GGA-PBEsol gives a Rh substitutional on Ru in trigonal Ba3 O9 Ru2 Zn1 [P$\bar{3}$m1] (site fraction 1/4) a DOS within ~0.4 eV of E$_{F}$ of 0.610 states/eV per atom. BEEF-vdW predicts that cubic Ca1 Mn7 O12 [Im$\bar{3}$] (remark: not the ground state) has a DOS within ~0.4 eV of E$_{F}$ of 0.239 states/eV per atom, a spin polarization near the Fermi level of 39.02 % and a largest on-site spin moment of 3.783 Bohr magnetons. DFT-LDA predicts that hexagonal Ru1 Se2 Zr6 [P$\bar{6}$2m] has a DOS within ~0.4 eV of E$_{F}$ of 0.774 states/eV per atom. optB88-vdW gives LaZnC [C2/m] a DOS within ~0.4 eV of E$_{F}$ of 0.699 states/eV per atom. GGA-PBEsol predicts that a Sb substitutional on Sn (next to 4 Ge) in rhombohedral C1 Ge5 Si4 Sn2 [R3] (with 12.5% antimony) has a DOS within ~0.4 eV of E$_{F}$ of 0.206 states/eV per atom. GGA-PBEsol predicts that a neutral missing Si atom (4-fold site) in tetragonal Ga1 La2 Ni4 Si3 [P$\bar{4}$m2] (30-atom supercell) has a DOS within ~0.4 eV of E$_{F}$ of 0.774 states/eV per atom. HISS gives a neutral Sn-on-Rh antisite (10-fold site) in Rh5Sn7 [I4mm] (36-atom cell) a DOS within ~0.4 eV of E$_{F}$ of 0.262 states/eV per atom. HSE12 predicts that a neutral missing Ni atom (site 2 of 3) in monoclinic Ga6 Ni5 [C2/m] (33-atom supercell) has a DOS within ~0.4 eV of E$_{F}$ of 0.268 states/eV per atom. GGA-PBEsol predicts that monoclinic Mo1 V6 W5 [C2/m] has a DOS within ~0.4 eV of E$_{F}$ of 0.868 states/eV per atom. GGA-PBEsol gives a Gd substitutional on La in tetragonal Ge2 La1 Ni4 [I4/mcm] (site fraction 1/4) a DOS within ~0.4 eV of E$_{F}$ of 0.684 states/eV per atom, a spin polarization near the Fermi level of -0.94 %, a total spin magnetic moment of the cell of 7.162 Bohr magnetons and a largest on-site spin moment of 6.934 Bohr magnetons. r2SCAN meta-GGA gives Au substituting for Ti (site 2 of 2) in D024 TiPd3 [P63/mmc] (1 in 12) a DOS within ~0.4 eV of E$_{F}$ of 0.335 states/eV per atom. MS-PBEl predicts that Zn substituting for In in Cd3In [P4/mmm] (under +0.8% of biaxial strain in the (001) plane, 25% Zn) (remark: doubtful) has a DOS within ~0.4 eV of E$_{F}$ of 0.315 states/eV per atom.